Crystal	Space group	Case	Method	Remark	Result
reaction Ti(N(CH3)2)3(Cp)* → Ti(N(CH3)2)3* + (Cp)* on Si-terminated C54-TiSi2(111) precovered with 2.8 (Cp) per nm²	-	A = 1.82 nm²	RPBE//rev-vdW-DF2	it binds differently on the clean surface	transition-state destabilisation relative to the clean surface, both energies referenced to the gas (positive = less stable) 2.78 eV
In-Ga-Zn oxide (amorphous, 3:2:1 metal atomic ratio)	-	O atom (bonded to 3 In and 1 Ga at 1.92 to 2.24 Å), quenched, defect-free, sample ID 5	r2SCAN meta-GGA	such values missed their lab check; a learned potential made the glass	C_Q (e²qQ/h) of ¹⁷O -1.49 MHz; electric field gradient asymmetry parameter 0.40
product complex (PC) for the ligand exchange BH₂CH₃(g) + SiH₄(g) → BH₃(g) + SiH₃CH₃(g)	-	multiplicity: singlet	ωB97M-V//ωB97X-D3(BJ)	not checked against measurements	298 K enthalpy referenced to the isolated reactants -33.6 kJ/mol
In-Zn-O in the amorphous phase (In:Zn at. ratio 1:2)	-	O atom (bonded to 2 In and 2 Zn; 2.54 Å from the defect) at an O vacancy (charge 0; the missing O was bonded to 2 In and 2 Zn; nearest metals Zn at 2.1 Å, Zn at 2.2 Å, In at 2.3 Å, In at 2.6 Å and Zn at 3.3 Å)	r2SCAN meta-GGA	such values missed their lab check; a learned potential made the glass; the sign means little, as η is near 1	C_Q (e²qQ/h) of ¹⁷O 2.85 MHz; electric field gradient asymmetry parameter 0.97
reaction ScCp2Cl* → Sc(cyclo[CCHCHCHCH])CpCl* + H* on Al/Sc-terminated Al3Sc(111) precovered with 6.9 Cl per nm²	-	A = 2.03 nm²	r2SCAN+rVV10//rev-vdW-DF2	the same calculation in rev-vdW-DF2 missed its lab check on clean surfaces' barriers; an adsorbed state may be short-lived	barrier height from the adsorbed reactant to the transition state 1.06 eV
In-Ga-Zn oxide (amorphous, 1:1:4 metal atomic ratio)	-	In atom (bonded to 6 O; 2.48 Å from the defect) at interstitial H (charge +1; as a hydroxyl; nearest metals Zn at 2.4 Å, In at 2.5 Å, Zn at 2.5 Å, In at 2.6 Å and Zn at 2.7 Å)	HSE06 on r2SCAN geometries	such values missed their lab check, which had only other elements; a learned potential made the glass; includes a lasting rearrangement of the glass	¹¹⁵In quadrupolar coupling constant C_Q 266 MHz
Ge_Ti substitutional defect in amorphous Ti₃₅Al₁₅N₅₀	-	mean value over the sites sampled	PBEsol on r2SCAN geometries	not checked against measurements; a learned potential made the glass; some hops don't start from their lowest state; sites were chosen for an easy hop of the host's atom	migration barrier into a neighboring Ti vacancy 0.41 eV
monoclinic ZrO2	P21/c	Al on Zr's site next to Y on Zr's site, charge -1, spin 1/2, about C1 symmetry, nucleus: Zr with 7 O at 2.08 to 2.22 Å, 3.2 Å from the atom with the most spin	PBEsol on HSE06 geometries	this charge is never the stable one; the isotropic part lacks core polarization	⁹¹Zr anisotropic hyperfine coupling constant b (A∥ = a + 2b) 0.21 MHz
amorphous Ga2O3	-	Ga atom (bonded to 5 O; 3.81 Å from the defect) at an O vacancy (charge 0; the missing O was bonded to 3 Ga; nearest metals Ga at 1.6 Å, Ga at 1.7 Å, Ga at 1.8 Å, Ga at 3.2 Å and Ga at 3.4 Å)	LAK on r2SCAN geometries	such values missed their lab check; a learned potential made the glass	C_Q(⁷¹Ga) -17.1 MHz
decomposition CH₃C(CH)CH₃* → CH₃CCH₃* + CH* on MoSi₂(110) (tetragonal, Mo/Si-terminated)	-	-	rev-vdW-DF2	not checked against measurements	energy change of the surface reaction, each species adsorbed on its own -0.47 eV
In-Ga-Zn oxide (amorphous, 5:1:3 metal atomic ratio)	-	O atom (bonded to 1 In, 1 Ga and 2 Zn at 1.98 to 2.16 Å), quenched, defect-free, sample ID 5	r2SCAN meta-GGA	such values missed their lab check; a learned potential made the glass	C_Q (e²qQ/h) of ¹⁷O 2.26 MHz; electric field gradient asymmetry parameter 0.80
SiHI₂ adsorbed on the Si-terminated (111) face of NiSi₂ after preadsorption of 5.2 CH₂CHCH₂ species per nm²	-	A = 1.15 nm²	rev-vdW-DF2	this method missed its lab check on clean surfaces; the layer rearranges into a higher form than its reference, and a lower one may exist; the layer has a lower arrangement that the search missed; the search may have missed a lower arrangement of the layer	formation energy relative to HI(g), SiH₄(g) and H₂(g) -1.12 eV; coverage-induced change in adsorption energy from the clean surface (positive if weaker) 1.35 eV
rhombohedral dibismuth triselenide	-	substitutional gallium on the bismuth site (Ga_Bi), Δμi = 0 for all elements, relative to the elemental phases	r2SCAN+rVV10 with HSE06 band edges	not checked against measurements	formation energy ΔEf with the Fermi level at the center of the bandgap 0.03 eV; preferred defect charge q with the electron chemical potential at mid-gap 0.00 e
LiF(100)	-	ligand transfer F* + SiCl3(CH3) → Cl* + SiFCl2(CH3), which hands Cl to a top Li atom (originally bonded to 5 F), 1.18 nm² cell	rev-vdW-DF2//r2SCAN+rVV10	r2SCAN+rVV10 missed its lab check on barriers; a lower path may exist	intrinsic activation energy (relative to the adsorbed reactant) 0.93 eV; transition-state energy relative to the separated reactants 0.63 eV; reverse activation energy from an intermediate 0.04 eV
the gas-phase abstraction Ir(EtCp)(CO)2 + CH3 → Ir(cyclo[C(CH2CH2)CHCHCHCH])(CO)2 + CH4	-	-	ωB97X-D3(BJ)	-	length of the first reactant's carbon–hydrogen bond undergoing reaction 1.10 angstrom; C-H Mayer BO (reacting bond, reactant 1) 0.97; Hirshfeld charge of Ir in the first reactant 0.04 e; Hirshfeld charge q(C) at the first reactant's reaction site -0.12 e
In-Ga-O in the amorphous phase (In:Ga at. ratio 1:2)	-	O atom (bonded to 1 In and 2 Ga; 2.97 Å from the defect) at an O vacancy (charge +2; the missing O was bonded to 2 In and 1 Ga; nearest metals Ga at 2.1 Å, In at 2.2 Å, In at 2.4 Å, Ga at 2.9 Å and Ga at 3.4 Å)	r2SCAN meta-GGA	not checked against measurements; a learned potential made the glass; without the cell's charged background, about 0.2 eV higher per unit of positive charge; with the core hole its sign may differ	initial-state O 1s core-level shift (CLS) from the mean O binding energy in the defect-free film 0.03 eV; initial-state ΔBE(O 1s) vs. the same atom without the defect 0.20 eV
In-Ga-Zn oxide (amorphous, 5:1:6 metal atomic ratio)	-	O atom (bonded to 2 In and 2 Zn at 2.02 to 2.23 Å), quenched, defect-free, sample ID 7	r2SCAN meta-GGA	such values missed their lab check; a learned potential made the glass	C_Q (e²qQ/h) of ¹⁷O 3.56 MHz; electric field gradient asymmetry parameter 0.58
N dangling bond (back-bonded to two Si atoms) with added F near the Si₃N₄/Si(001) interface	-	a-Si₃N₄ side of interface 2, d = 1.4 Å	HISS	one site in one model; the site was built around H, so may be tight; a lower structure may be missing; not checked against measurements	ΔE_rxn for passivation (ref. molecular F₂, EF at Si midgap, neg. = exothermic) -1.09 eV; defect passivation energy with HF as the reactant and 1/2 H₂ as the byproduct (Fermi energy at the center of the silicon bandgap, negative if exothermic) 1.95 eV
In-Ga-O in the amorphous phase (In:Ga at. ratio 2:1)	-	Ga atom (bonded to 4 O; 3.50 Å from the defect) at an O vacancy holding two H (charge +2; as one H on metal and a hydroxyl; the missing O was bonded to 2 In and 2 Ga; nearest metals Ga at 1.9 Å, In at 2.2 Å, In at 2.3 Å, Ga at 3.3 Å and Ga at 3.5 Å)	HSE06 on r2SCAN geometries	such values missed their lab check; a learned potential made the glass	C_Q(⁷¹Ga) -13.7 MHz
one additional Cl atom incorporated in an amorphous Ir₄₅Ta₅₅ matrix	-	avg. over cells, lowest-energy site occupancy 1/2, equilibrium with Cl₂ (ideal gas)	PBEsol on rescaled r2SCAN geometries	not checked against measurements; the glass itself settled at a site, which makes this unsure; a most stable site has a host atom moved to another place, and a lower one may have been missed; a site's energy may be too low, if the glass itself settled; a learned potential made the glass	decadic logarithm of the 25 °C gas pressure in bars 29.3; decadic logarithm of the 100 °C gas pressure in bars 25.3; decadic logarithm of the 400 °C gas pressure in bars 18.2
polar orthorhombic ZrO₂ (space group Pca2_1) with 6.25% of the cations replaced by Mg and 12.5% by Nb	-	zero stress, single Zr₂₆Nb₄Mg₂O₆₄ SQS, lowest-energy unconstrained switching path found, 32 f.u. reversed	HSE06 on r2SCAN+rVV10 geometries	-	calculated energy gap (at the transition state) 4.61 eV
corundum (aluminum(III) oxide)	-	defect pair of substitutional calcium on the aluminum site and a vacant oxygen site (Ca_Al–Va_O), charge +2, spin 1/2, about C1 symmetry, nucleus: Ca with 8 O at 2.10 to 2.79 Å, part of the defect, 2.78 Å from the atom with the most spin	HSE06 hybrid DFT	-	quadrupole coupling constant e²qQ/h of ⁴³Ca -7.18 MHz; asymmetry parameter η 0.46; atomic spin population (Voronoi partitioning) 0.000 electrons; integrated s spin density inside the atomic PAW sphere -0.001 electrons; d-projected spin magnetization within the atom's PAW sphere -0.001 electrons
a 5-atom Re cluster on bare GaN(10-10)	-	lowest form found, unreacted with the surface	r2SCAN+rVV10	this method missed its lab check; a larger cell may hold a lower, longer shape	per-atom energy with the bulk metal as zero 2.69 eV; binding energy per atom relative to free atoms (positive = bound) 5.27 eV
splitting in aqueous solution, by the F⁻ anion with the NH₄⁺ cation, of the Si–N bond in the Si(NH₂)(OH)₂-N(SiH₃)₂ cluster used to model silicon nitride	-	microsolvated by 3 additional H2O, c(preassociated etchant) = 1 mol/L, associative path	ωB97M-V/C-PCM//B3LYP-D4	this method missed its lab check; the change with temperature is unreliable; ωB97M-V's Si-N barriers are far below those from measured etch rates	common logarithm of the transition-state theory (TST) rate per bond per second with 1 molar pre-associated etchant at 80 °C 2.6